Crystal & Space group & Case & Functional & Remark & Result \\
\hline
Ag4PbP10 & R3m & on the lattice of Cu4PbP10 & PBEsol & - & mean nearest-neighbour distance 2.233 Å; mean first-shell distance ⟨R⟩ for the Ag site 2.384 Å \\
LaBiFe2O6 & R3 & +1.6% biaxial strain in the (0001) plane, other dimensions held & r2SCAN & - & mean nearest-neighbour distance 2.063 Å; minimum first-shell distance around Bi 2.314 Å; distance from Bi to its farthest first-shell neighbor 2.474 Å \\
ordered W0.5Mo0.5Se0.25Te1.75 & Pm & +2% biaxial strain in the (001) plane, other dimensions held & PBE+D3(BJ) & - & mean nearest-neighbour distance 2.702 Å; minimum first-shell distance around Mo 2.542 Å; distance from Mo to its farthest first-shell neighbor 2.899 Å \\
zinc-blende CdS & F-43m & +2% uniaxial strain along [001], other dimensions held & PBEsol & - & mean nearest-neighbour distance 2.543 Å; minimum first-shell distance around Cd 2.543 Å; distance from Cd to its farthest first-shell neighbor 2.543 Å \\
Mg3ZnO4 & Imm2 & +2% uniaxial strain along [100], other dimensions held & PBE & - & mean nearest-neighbour distance 2.043 Å; minimum first-shell distance around Mg 2.036 Å; distance from Mg to its farthest first-shell neighbor 2.155 Å \\
AlIn2P3 & I-4m2 & on the lattice of In2AlAs3 & r2SCAN & - & mean nearest-neighbour distance 2.556 Å; average P-site bond length (4 nearest neighbors) 2.582 Å \\
MgCd2Te3 & P3m1 & on the lattice of MgZn2Te3 & PBEsol & - & mean nearest-neighbour distance 2.677 Å; average Cd-site bond length (4 nearest neighbors) 2.694 Å \\
molybdenum disulphide & - & two-dimensional crystal & PBEsol & - & mean nearest-neighbour distance 2.391 Å; separation of the outermost nuclei along the surface normal 3.117 Å; unit-cell edge length a 3.141 Å; average S-site bond length (3 nearest neighbors) 2.391 Å \\
Sn4As & I4/mmm & on the lattice of Bi4As & PBE & doubtful & mean nearest-neighbour distance 3.229 Å \\
CuO4Y2 & I4/mmm & on the lattice of Pr2CuO4 & PBEsol & - & mean nearest-neighbour distance 2.129 Å; average Y-site bond length (8 nearest neighbors) 2.457 Å \\
GeN8Si4Zr & I-4 & +1.6% biaxial strain in the (001) plane, other dimensions held & r2SCAN & - & mean nearest-neighbour distance 1.781 Å; minimum first-shell distance around Ge 1.924 Å; distance from Ge to its farthest first-shell neighbor 1.924 Å \\
ordered LiTa0.5Nb0.5O3 & R3 & +2.25% biaxial strain in the (0001) plane, other dimensions held & PBE & - & mean nearest-neighbour distance 1.962 Å; minimum first-shell distance around O 1.903 Å; distance from O to its farthest first-shell neighbor 2.322 Å \\